Computed values

When a surface Rh atom (bonded to 9 Rh, and to C and Hf of the adsorbate; 0.3 Å above the adsorbate-free surface's top heavy atom) beside intact adsorbed HfCp(NMe2)3 on clean Rh(111) (surface concentration Γ = 1.01 nm⁻²) is calculated with RPBE ΔSCF on r2SCAN+rVV10 geometries (remark: its lab check passed, but had no case like this; partly dissociated, with a bond stretched by over 18%), the Rh 3d5/2 core-level binding energy relative to EF (calibrated against one experimental peak) is 307.14 eV and the Rh 3d5/2 BE shift from the substrate signal is -0.08 eV.